r2SCAN, against HSE06's band edges run on BeGaPSe in R3m, Si on P's site finished: silicon acceptor ionization energy = 0.38 eV, distance of the deepest charge transition level from the closer band edge = 0.38 eV